First-principles data

[GLLB-SC] ClSY [No. 59] (remark: doubtful): harmonic average of the effective mass of holes over crystal directions = 0.567 m0
[rev-vdW-DF2] Ta5W3 [No. 229]: mean atomic volume = 17.1 Å³ per atom
[AM05] CsY2TlTe4 [P-6m2], +2.4% biaxial strain in the (0001) plane: harmonic average of the effective mass of holes over crystal directions = 0.597 m0
[HSE06+D3] AlBr12In3 [No. 5], +2.4% biaxial strain in the (100) plane, other dimensions held: computed band gap Eg = 3.77 eV
[PBEsol] bcc silver: DOS within ~0.2 eV of EF = 0.280 states/eV per atom, ⟨vF⟩ = 13.72 10⁵ m/s
[mTASK] Sr2TaNbN2O4 [P4cc], at 5 GPa (remark: doubtful): harmonic average of the effective mass of holes over crystal directions = 0.466 m0
[HSE06] CdI3 [C2], +2.4% biaxial strain in the (100) plane, other dimensions held: computed band gap Eg = 2.81 eV
[PBEsol] AuCuZn4 [C2/m]: K0 = 125 GPa